Calculated properties

crystal	space group	system	theory	remark	result
AlBP$_{2}$	I$\bar{4}$2d	-	HSE06 with spin-orbit coupling where it matters, at 300 K	-	HSE06 density-of-states hole mass m$_{dh}$ 0.94 m0
TlErSe2	R-3m	-	HSE06	without spin-orbit coupling	HSE06 density-of-states hole mass m$_{dh}$ 0.29 m0; conduction-band DOS effective mass from HSE06 2.41 m0; valence band complexity factor N$_{v}$*K* from HSE06 1.2; minimum effective mass of holes over all directions at the HSE06 level 0.14 m0; largest principal hole effective mass (HSE06) 0.44 m0; minimum vertical separation between the two highest valence bands near the VBM (HSE06) 1.14 eV
ZnGaAsS	Pmm2	carriers: holes	HSE06 with spin-orbit coupling where it matters, at 300 K	-	HSE06 density-of-states hole mass m$_{dh}$ 0.57 m0
PaNb$_{3}$O$_{10}$	P6mm	-	HSE06 with spin-orbit coupling where it matters, at 300 K	-	HSE06 density-of-states hole mass m$_{dh}$ 3.97 m0
WAs$_{2}$Te$_{2}$	R3m	-	HSE06 with spin-orbit coupling where it matters, at 300 K	-	HSE06 density-of-states hole mass m$_{dh}$ 1.32 m0
GeSiAs$_{2}$	P3m1	-	HSE06 with spin-orbit coupling where it matters, at 300 K	-	HSE06 density-of-states hole mass m$_{dh}$ 0.34 m0
Sr4Ti5Si4O22	C2/m	-	HSE06	-	HSE06 density-of-states hole mass m$_{dh}$ 7.06 m0; valence band complexity factor N$_{v}$*K* from HSE06 1.2; minimum effective mass of holes over all directions at the HSE06 level 2.37 m0; minimum vertical separation between the two highest valence bands near the VBM (HSE06) 0.08 eV; assured valence-band Fermi surface complexity factor N$_{v}$*K* from HSE06 1.2; assured HSE06 hole DOS effective mass 7.06 m0
thallium(I) orthovanadate (Tl$_{3}$VO$_{4}$)	Imm2	-	HSE06 with spin-orbit coupling where it matters, at 300 K	-	HSE06 density-of-states hole mass m$_{dh}$ 1.55 m0